Simulation summary

At the r2SCAN level, trigonal Nb5Ta3N8 (#156) (+3% equibiaxial strain in (0001), other strain components zero) shows an average nearest-neighbor distance of 2.265 Å, a distance from niobium to the closest atom in its first coordination shell of 2.266 Å and a largest Nb–ligand distance in the first coordination shell of 2.280 Å.
At the PBE level, a two-dimensional crystal of In2SeS (strained -2% along both in-plane axes) shows an average nearest-neighbor distance of 2.592 Å, a thickness t measured between outermost atomic centres of 5.358 Å, a distance from indium to the closest atom in its first coordination shell of 2.547 Å and a largest In–ligand distance in the first coordination shell of 2.812 Å.
At the PBE+D3(BJ) level, rhombohedral GaInSeTe (#160) (+1.5% equibiaxial strain in (0001), other strain components zero) shows an average nearest-neighbor distance of 2.655 Å, a distance from tellurium to the closest atom in its first coordination shell of 2.813 Å and a largest Te–ligand distance in the first coordination shell of 2.813 Å.
According to PBE, tetragonal GaMg6LiO8 (#123) (+2% strain along the [110] axis, no transverse cell relaxation) has an average nearest-neighbor distance of 2.048 Å, a distance from oxygen to the closest atom in its first coordination shell of 1.923 Å and a largest O–ligand distance in the first coordination shell of 2.322 Å.
At the PBE+D3(BJ) level, ZrGeTe (P4/nmm) (+2.4% uniaxial strain along [001], other dimensions held) shows an average nearest-neighbor distance of 2.853 Å, a distance from tellurium to the closest atom in its first coordination shell of 2.953 Å and a largest Te–ligand distance in the first coordination shell of 3.443 Å.
At the PBE level, monoclinic NaK4Cl5 (#12) (+2% equibiaxial strain in (001), other strain components zero) shows an average nearest-neighbor distance of 3.073 Å, a distance from potassium to the closest atom in its first coordination shell of 3.121 Å and a largest K–ligand distance in the first coordination shell of 3.256 Å.
According to PBE+D3(BJ), monoclinic Mo3TaS6Se2 (#6) (+2% equibiaxial strain in (001), other strain components zero) has an average nearest-neighbor distance of 2.446 Å, a distance from sulfur to the closest atom in its first coordination shell of 2.415 Å and a largest S–ligand distance in the first coordination shell of 2.446 Å.
According to PBEsol, tetragonal PdPtGe (#119) (in the PtNiGe lattice) has an average nearest-neighbor distance of 2.448 Å and an average Pd-site bond length (8 nearest neighbors) of 2.575 Å.